DFT results

Ga3AlN4 (space group Cm, No. 8) (under biaxial strain of +2% in the (001) plane) was studied in DFT (PBE), where its mean atomic volume equals 11.8 Å³ per atom.

Within DFT (LDA), WVS4 (space group P-6m2, No. 187) (under biaxial strain of -3% in the (0001) plane) is found to have a theoretical band gap of 0.00 eV.

Cs2AgSbI6 (space group P4/mmm) was studied in DFT (r2SCAN), where its heat of formation equals -1.06 eV atom⁻¹.

Within LDA+SOC, InLiO (space group P4/mmm) is found to have a density of states within about 0.2 eV of the Fermi energy of 0.161 states/eV per atom and an average Fermi velocity of 7.325 10⁵ m/s.

Within r2SCAN+rVV10, 2H-YCuO2 (space group P6_3/mmc, No. 194) (at 9 gigapascals) (remark: doubtful) is found to have a directional harmonic mean hole mass ⟨1/mh*⟩⁻¹ of 4.629 m0.

Within DFT (r2SCAN), a 2D sheet of CrSBr (uniaxial strain of -1.2% in the sheet plane, transverse to the shortest primitive vector) is found to have an EA of 5.49 eV.

Within DFT (PBE), BAl2NP2 (space group P3m1, No. 156) is found to have a bulk elastic modulus of 109 GPa.

Hg11Ga4P4Cl16 (space group C2/m, No. 12) (under uniaxial strain of +1% in the [001] direction) was studied in DFT (LDA), where its theoretical lowest direct bandgap equals 2.392 eV.

CaHg3 (space group Pm-3m) was studied in PET-OMat-S (machine-learned potential), where its mean atomic volume equals 26.2 Å³ per atom.

WSnS4 (space group P-3m1, No. 164) was studied in PBE+D3(BJ), where its ρ equals 6.088 g cm⁻³, its mean nearest-neighbor separation equals 2.501 angstrom, its cell parameter a equals 3.362 angstrom, its cell parameter along the c axis equals 24.01 angstrom and its mean bond length between the Sn site and its 6 nearest neighbours equals 2.545 angstrom.

Within DFT (r2SCAN), Co3Zn2O8 (space group P6_3mc, No. 186) (under biaxial strain of -1% in the (0001) plane) is found to have a cell parameter a of 5.589 angstrom, a cell parameter along the c axis of 9.330 angstrom, a ρ of 5.731 g cm⁻³, a mean nearest-neighbor separation of 1.865 angstrom, a shortest Co–neighbor distance in the first coordination shell of 1.812 angstrom and a first-shell Co bond distance (max.) of 1.917 angstrom.

Within DFT (r2SCAN), KNbO3 (space group P4mm, No. 99) (under uniaxial strain of -0.75% in the [110] direction) is found to have an average Poisson strain of 0.287 %.

Experiment gives ZnF2 (P42/mnm) a band gap of 7.0 eV. Within GW (G0W0@PBE), rutile ZnF2 (space group P42/mnm) is found to have a theoretical lowest direct bandgap of 6.871 eV.

Within AM05, alpha-B (remark: without LO-TO splitting) is found to have a highest-frequency Γ mode without LO–TO splitting of 1185 cm^-1.

Within DFT (PBEsol), Hf2ZrGeO8 (space group R3m, No. 160) is found to have a cell parameter a of 3.526 angstrom, a cell parameter along the c axis of 34.37 angstrom, a ρ of 8.736 g cm⁻³ and a mean nearest-neighbor separation of 2.117 angstrom.

Mo2RuCu (space group P4mm, No. 99) was studied in DFT (PBEsol), where its min. optical phonon freq. at Γ (imag. as negative) equals 90.93 cm^-1.